First-principles data

| formula | system | theory | remark | thermochemical reaction threshold ΔE(0 K) [eV] |
|---|---|---|---|---|
| gas-phase dissociative ionization e⁻ + nHexNH2 → CH3CH2CH2CH2CH2CH2 + NH2⁺ + 2 e⁻ | parent molecule: hexylamine | CCSD(T)//ωB97X-D3(BJ) | - | 14.73 |
| gas-phase dissociative ionization e⁻ + NiPr → iPr⁺ + N + 2 e⁻ | parent molecule: isopropylnitrene | ωB97M-V//ωB97X-D3(BJ) | not checked against measurements | 10.38 |
| the gas-phase dissociative electron attachment e⁻ + InMe2Cl → InMe2⁻ + Cl | - | r2SCAN-D4//ωB97X-D3(BJ) | not checked against measurements | 3.13 |
| process TaH$_2$F(g) + e⁻ → TaHF(g) + H⁺(g) + 2e⁻ | - | PBE0-D3(BJ)//ωB97X-D3(BJ) | not checked against measurements; a ground state's spin is unsure | 16.84 |
| gas-phase dissociative ionization e⁻ + IrMeCl2 → IrMeCl⁺ + Cl + 2 e⁻ | - | B2GP-PLYP-D3(BJ)//ωB97X-D3(BJ) | not checked against measurements | 12.23 |
| gas-phase dissociative electron attachment e⁻ + SiCl3(Me-amd) → SiCl3⁻ + Me-amd | Me-amd: N,N'-dimethylacetamidinato | PBE0-D3(BJ)//ωB97X-D3(BJ) | not checked against measurements | 1.40 |
| gas-phase dissociative electron attachment e⁻ + WOF4(NHMe2) → WOF3(NHMe2) + F⁻ | - | ωB97M-V//ωB97X-D3(BJ) | not checked against measurements | 1.54 |
| gas-phase dissociative ionization e⁻ + GeCl2(NCMe) → GeCl(NCMe) + Cl⁺ + 2 e⁻ | NCMe: acetonitrile | r2SCAN-D4//ωB97X-D3(BJ) | not checked against measurements | 16.99 |
| the gas-phase dissociative electron attachment e⁻ + ZrI3 → ZrI2⁻ + I | - | ωB97M-V//ωB97X-D3(BJ) | not checked against measurements; includes a large, rough spin-orbit shift; a ground state's spin is unsure | 1.85 |
| the gas-phase dissociative ionization e⁻ + ZnMe(nPr) → Zn(nPr) + CH3⁺ + 2 e⁻ | - | PBE0-D3(BJ)//ωB97X-D3(BJ) | not checked against measurements | 12.96 |
| electron-impact ion-pair formation from gas-phase TiCl$_4$(NH$_3$) producing TiCl$_4$⁻ and NH$_3$⁺ | - | PBE0-D3(BJ)//ωB97X-D3(BJ) | not checked against measurements | 7.85 |
| polar dissociation of an isolated SiF(OH)$_2$ molecule to SiF(OH)⁺ and OH⁻ by electron impact | - | r2SCAN-D4//ωB97X-D3(BJ) | not checked against measurements | 11.56 |
| gas-phase dissociative ionization e⁻ + nPrSH → CH2CH2SH + CH3⁺ + 2 e⁻ | parent molecule: 1-propanethiol | ωB97M-V//ωB97X-D3(BJ) | not checked against measurements | 13.50 |
| gas-phase dissociative electron attachment e⁻ + In(NMe2)3 → In(NMe2)2 + NMe2⁻ | - | ωB97M-V//ωB97X-D3(BJ) | not checked against measurements | 1.90 |
| dissociative electron capture by gaseous ZrFCl$_3$ to give ZrFCl$_2$ + Cl⁻ | - | r2SCAN-D4//ωB97X-D3(BJ) | not checked against measurements | 1.42 |
| gas-phase electron–SiHFClBr collision process yielding the SiHFBr⁺ fragment ion, a neutral Cl atom and 2 free electrons | - | CCSD(T)//ωB97X-D3(BJ) | not checked against measurements | 12.71 |
| gas-phase dissociative ionization e⁻ + Mo(NCMe)2 → Mo(NCMe) + MeCN⁺ + 2 e⁻ | NCMe: acetonitrile | CCSD(T)//ωB97X-D3(BJ) | not checked against measurements | 12.59 |
| dissociative electron ionisation of an isolated Co(CO)(NO)(OH$_2$) molecule into Co(CO)(NO)⁺, neutral H$_2$O and 2 outgoing electrons | - | B2GP-PLYP-D3(BJ)//ωB97X-D3(BJ) | not checked against measurements | 7.65 |
| gas-phase dissociative ionization e⁻ + AcOEt → OEt⁺ (rearranged) + CH3CO + 2 e⁻ | parent molecule: ethyl acetate | ωB97M-V//ωB97X-D3(BJ) | - | 10.45 |
| dissociative electron capture by gaseous HfH$_3$ to give HfH$_2$ + H⁻ | - | r2SCAN-D4//ωB97X-D3(BJ) | not checked against measurements | 2.51 |
| electron-impact fragmentation of RuCl4 gas into the cation RuCl3⁺ and the atomic anion Cl⁻ | - | B2GP-PLYP-D3(BJ)//ωB97X-D3(BJ) | not checked against measurements; a ground state's spin is unsure | 8.40 |
| process MoO$_2$Cl(OH)(g) + e⁻ → MoO$_2$(OH)(g) + Cl⁺(g) + 2e⁻ | - | PBE0-D3(BJ)//ωB97X-D3(BJ) | not checked against measurements | 17.25 |
| gas-phase dissociative ionization e⁻ + GaMe2Et → GaMe2⁺ + C2H5 + 2 e⁻ | - | ωB97M-V//ωB97X-D3(BJ) | not checked against measurements | 8.89 |
| gas-phase ion-pair formation e⁻ + BH(NMe2) → B(NMe2)⁺ + H⁻ + e⁻ | - | B2GP-PLYP-D3(BJ)//ωB97X-D3(BJ) | not checked against measurements | 10.71 |